Compound & Symmetry & System & Theory & Remark & Result \\
\hline
amorphous sp²-bonded BN & - & one NH3 molecule, at one cell's lowest site, centred 2.02 Å from the nearest atom of the undisturbed glass, closest contact N to B 1.62 Å & r2SCAN+rVV10 & not checked against measurements; the glass is a bond-switching model; for the intact gas, which may also react with the glass & solution energy (from the free gas, negative if bound) -1.56 eV; zero-point correction to the solution energy 0.18 eV \\
ZrN & Fm-3m, #225 & one H atom captured by the Zr monovacancy, H coordination: 1 N, incl. E_f(V_Zr) vs. elemental Zr, H source: H2 gas & r2SCAN meta-GGA & not checked against measurements & solution energy (without zero-point energy) 3.24 eV; solution energy (with zero-point energy) 3.39 eV \\
extra In atom in ordinary-density amorphous SiO2 built by bond switching & - & q = 0, ensemble mean over amorphous models, lowest-energy site in each & HSE06 on r2SCAN geometries & not checked against measurements; the glass is a bond-switching model & solution energy (against a free In atom) 0.01 eV \\
Mo3Si & Pm-3n, #223 & one H atom captured by the Mo monovacancy, H with 3 Mo and 1 Si neighbors, including Mo vacancy formation, chemical potentials from gaseous H2 for H and the pure element for Mo & PBEsol on rescaled r2SCAN geometries & not checked against measurements & solution energy (without zero-point energy) 2.17 eV; solution energy (with zero-point energy from r2SCAN) 2.26 eV \\
HfN & Fm-3m, #225 & substitutional Li on the Hf site (Li_Hf), chemical potentials bounded by the elemental phases or spontaneous vacancy formation, competing compounds not considered & PBEsol on r2SCAN geometries & not checked against measurements & solution energy (Hf-rich, Li from bulk Li) 0.36 eV; solution energy (N-rich, Li from bulk Li) -1.54 eV \\
amorphous SiO2 (OH/Si = 1/6, modeled as Si36O75H6) & - & one H2 molecule, at the minimum-energy site of one simulation cell, centre 2.91 Å from the closest atom of the guest-free glass, closest contact H···H = 2.71 Å & r2SCAN+rVV10 & not checked against measurements; the glass is a bond-switching model & solution energy (from the free gas, negative if bound) -0.13 eV; zero-point correction to the solution energy 0.05 eV \\
CoAl & Pm-3m & B trapped at a vacancy of Al, B next to 8 Co and 6 Al, including the vacancy's formation, B taken from B2H6 with release of H2, removed Al referred to the pure element & r2SCAN meta-GGA & not checked against measurements; run without spin, though r2SCAN would give the crystal moments & solution energy (without zero-point energy) 2.37 eV; solution energy (with zero-point energy) 1.97 eV \\
an extra Ir atom in amorphous TiSi & - & relaxed from the largest voids, mean over sites & PBEsol on r2SCAN geometries & not checked against measurements; a learned potential made the glass & solution energy (against bulk Ir) -1.29 eV \\
CuAl2 & I4/mcm & interstitial Cl, most stable site, Cl next to 4 Al, Cl taken from Cl2 gas & r2SCAN meta-GGA & not checked against measurements & solution energy (without zero-point energy) 1.20 eV; solution energy (with zero-point energy) 1.22 eV \\
AlIr & Pm-3m, #221 & one F atom captured by the Al monovacancy, 8 Ir and 6 Al around F, counting Al vacancy formation relative to pure Al, F supplied by HF with loss of H2 & r2SCAN meta-GGA & not checked against measurements; the real crystal is probably full of vacancies, unlike this ideal one & solution energy (without zero-point energy) 4.30 eV; solution energy (with zero-point energy) 4.22 eV \\
an extra Ta atom in amorphous W4N & - & relaxed from the largest voids, mean over sites & RPBE on r2SCAN geometries & not checked against measurements; a learned potential made the glass & solution energy (against bulk Ta) 0.37 eV \\
excess Rh atom in non-crystalline Si3N4 & - & total charge +3, E_F halfway between the band edges, sample mean over cells with the metal at each cell's lowest-energy site & HSE06 on r2SCAN geometries & not checked against measurements; a learned potential made the glass; charge or spin leaves the guest in some cells; an electronic state is unsure; the guest binds to a flaw of the glass in some cells & solution energy (against a free Rh atom) 0.22 eV \\
Mo_i in a-SiN:H ([H] = 20 at.%) & - & total charge +4, E_F halfway between the band edges, sample mean over cells with the metal at each cell's lowest-energy site & HSE06 on r2SCAN geometries & not checked against measurements; the glass is a bond-switching model; charge or spin leaves the guest in some cells & solution energy (against a free Mo atom) 2.44 eV \\
excess Mo atom in non-crystalline GeO2 & - & q = 0, ensemble mean over amorphous models, lowest-energy site in each & HSE06 on r2SCAN geometries & not checked against measurements; a learned potential made the glass & solution energy (against a free Mo atom) -4.83 eV \\
NiSi & Pnma, #62 & substitutional Fe on the Si site (Fe_Si) & RPBE on r2SCAN geometries & not checked against measurements & solution energy (against bulk Fe and bulk Si) 1.55 eV \\
extra germanium atom in fluorosilicate glass (SiOF) with F content of 7% & - & total charge +1, E_F halfway between the band edges, sample mean over cells with the metal at each cell's lowest-energy site & HSE06 on r2SCAN geometries & not checked against measurements; the glass is a bond-switching model & solution energy (against a free Ge atom) -0.95 eV \\